Simulation summary

Crystal	Space group	Case	Theory	Result
CoRu$_{5}$Nb$_{4}$	C2/m	(100) surface, 13.3 Å film	HSE06	calculated bandgap energy 0.0 eV
Al$_{2}$Ga$_{3}$NP$_{4}$	Cm	-	SevenNet-0 (machine-learned potential)	Debye temperature (elastic) 375.8 K